Calculated properties

compound & symmetry & method & remark & calculated bandgap [eV] & experiment \\
\hline
Nb5MoSnTe & Pmm2 & r²SCAN+rVV10 & - & 0.0 & - \\
LaPb3O & P4/nmm & DFT (r2SCAN) & - & 0.0 & - \\
IrP2 & Pbca & hybrid DFT (HSE06) & - & 1.6 & IrP2 (arsenopyrite, P21/c): optical gap 1.1 eV (single crystal, 295 K, contains 0.24 wt% Sn and 0.006 wt% Cu, optical absorption) \\
MgTe2 (magnesium ditelluride) & Pnnm & hybrid DFT (HSE06) & - & 1.4 & - \\
Re3CoOs & Pmma & hybrid DFT (HSE06) & - & 0.0 & - \\
Ga4Al5BiSb6As2 & P1 & r²SCANh & - & 1.6 & - \\
BaIr4Ge4 & I4/m & DFT (r2SCAN) & - & 0.0 & - \\
Dy4Mg2ZrGeO12 & P-1 & hybrid DFT (HSE06) & 4f levels left out & 6.4 & - \\
MgNiO2 & R-3m & r²SCANh & - & 4.6 & - \\
CaCd2(O2)3 & Pbca & r²SCAN0 & - & 4.6 & - \\
CsNi3ScHf2Te6 & P31m & hybrid DFT (HSE06) & - & 1.1 & - \\
WNiB2 & Pmma & DFT (r2SCAN) & - & 0.0 & - \\